Computed values

| Formula | Space group | System | Method | Remark | Result |
|---|---|---|---|---|---|
| ClGeH$_{3}$ | Cmc2$_{1}$ | +2% biaxial strain in the (001) plane | LDA | - | hole mass (harmonic mean over directions) 1.561 m_e |
| Ag$_{2}$Ba$_{2}$SSe$_{4}$Zr | Cm | - | MS0 | - | hole mass (harmonic mean over directions) 0.402 m_e |
| Ba$_{2}$Sb$_{2}$Sr | P-3m1 | - | r2SCAN | - | hole mass (harmonic mean over directions) 0.327 m_e; shear modulus (Hill average) 11.99 GPa; Young's modulus (Hill average) 31.54 GPa; elastic constant C11 46.32 GPa; elastic constant C12 26.07 GPa |
| F$_{3}$P | P6$_{3}$ | at 2 GPa | LDA | doubtful | hole mass (harmonic mean over directions) 9.209 m_e |
| stibnite S$_{3}$Sb$_{2}$ | - | +1.5% shear strain between [001] and [010] | r²SCAN+D3(BJ) | - | hole mass (harmonic mean over directions) 0.654 m_e; energy relative to the unstrained cell 0.557 meV/atom; shear stress 0.486 GPa |
| BeCd$_{3}$Mg$_{2}$Te$_{6}$ | P3m1 | - | mBJ | - | hole mass (harmonic mean over directions) 0.440 m_e |
| AsBa$_{2}$Cs$_{2}$P | P4mm | - | r2SCAN | doubtful | hole mass (harmonic mean over directions) 1.107 m_e |
| HfSiO4 | I41/amd | +1.5% uniaxial strain along [110], other dimensions held | r2SCAN | - | hole mass (harmonic mean over directions) 2.420 m_e; energy relative to the unstrained cell 2.057 meV/atom; uniaxial stress, positive in tension 4.644 GPa |
| beta-O$_{7}$V$_{2}$Zn$_{2}$ | - | +1.8% shear strain between [010] and [100] | PBEsol | doubtful: it relaxed to a cell whose proportions differ from the given one's by over 8% | hole mass (harmonic mean over directions) 2.441 m_e; energy relative to the unstrained cell 0.277 meV/atom; shear stress 0.394 GPa |
| BiSe2 | C2/m | +0.75% biaxial strain in the (001) plane | rev-vdW-DF2 | - | hole mass (harmonic mean over directions) 0.220 m_e; energy relative to the unstrained cell 0.900 meV/atom; mean in-plane stress, positive in tension 0.720 GPa |
| H$_{4}$Sn | I-43m | - | GLLB-SC | doubtful | hole mass (harmonic mean over directions) 1.181 m_e |
| O$_{7}$Sr$_{2}$Ta$_{2}$ | Cmc2$_{1}$ | +1.5% uniaxial strain along [010] | PBEsol | doubtful | hole mass (harmonic mean over directions) 1.825 m_e |
| KLaO$_{6}$Ti$_{2}$ | Amm2 | on the lattice of KLaZr2O6 | SCAN | - | hole mass (harmonic mean over directions) 1.447 m_e |
| BiCa$_{2}$I | R-3m | - | TASK | - | hole mass (harmonic mean over directions) 0.545 m_e |
| Sr3ZrTi2O9 | P-3m1 | - | PBEsol+U | doubtful | hole mass (harmonic mean over directions) 1.171 m_e |
| scheelite-type CaMoO$_{4}$ | I4$_{1}$/a | - | mBJ | doubtful | hole mass (harmonic mean over directions) 2.658 m_e |